Ca2AgZn4Ge3 [P-4m2, No. 115], V_{Ca} (q = 0) defect, 30-atom cell by DFT-LDA => average DOS within approximately ±0.4 eV of the Fermi level 0.303 states/eV per atom
Sr2Pt3PdAl4 [P-4m2, No. 115] by HSEsol => average DOS within approximately ±0.4 eV of the Fermi level 0.395 states/eV per atom
Ag3Cu3Sn2 [P4mm, No. 99], Cd_{Sn} defect (next to 4 Ag and 8 Cu), 1 in 8 by r²SCAN => average DOS within approximately ±0.4 eV of the Fermi level 0.251 states/eV per atom
Sc3GeTe2 [C2/c, No. 15], Ni_{Ge} defect, 1 in 6 by r²SCAN+rVV10 => average DOS within approximately ±0.4 eV of the Fermi level 0.383 states/eV per atom
Ti5MoCo4 [P4/mmm, No. 123], Zr_{Ti} defect (site 2 of 3), 1 in 20 by N12 => average DOS within approximately ±0.4 eV of the Fermi level 1.140 states/eV per atom
IrNiSe4 [C2/m, No. 12], Te_{Se} defect (next to 2 Ir and 1 Ni), 1 in 24 by rev-vdW-DF2 => average DOS within approximately ±0.4 eV of the Fermi level 0.468 states/eV per atom
Nb3Mo3CoCu [R3] by r²SCAN => average DOS within approximately ±0.4 eV of the Fermi level 0.907 states/eV per atom, spin polarization P close to the Fermi level 12.96 %, largest on-site spin moment 1.532 Bohr magnetons
Cd3SnS4 [P4/mmm, No. 123], Sb_{S} defect (next to 5 Cd and 1 Sn), 1 in 16 by optB88-vdW => average DOS within approximately ±0.4 eV of the Fermi level 0.144 states/eV per atom
Ca2Pd6Ge3 [P31m], neutral Pd-on-Ge antisite, 33-atom cell by HSE => average DOS within approximately ±0.4 eV of the Fermi level 0.359 states/eV per atom
Ta3Mo3Al2C4 [P-3m1, No. 164], V_{Mo} (q = 0) defect (3-fold site), 48-atom cell by r²SCAN+SOC => average DOS within approximately ±0.4 eV of the Fermi level 0.391 states/eV per atom
HfV2H4 [I41/a, No. 88] by GGA-PBEsol => average DOS within approximately ±0.4 eV of the Fermi level 0.494 states/eV per atom
Ca2AgAl7 [P-4m2, No. 115] by HSE => average DOS within approximately ±0.4 eV of the Fermi level 0.204 states/eV per atom